Calculated properties

At the RPBE at r2SCAN's lattice level, the point defect Mg_{Si} in diamond cubic silicon (charge -1, C3v but nearly Td symmetry) shows a mean Mg–Si distance over 3 neighbors of the defect Mg atom in a 64-site cell with one k-point of 2.497 Å.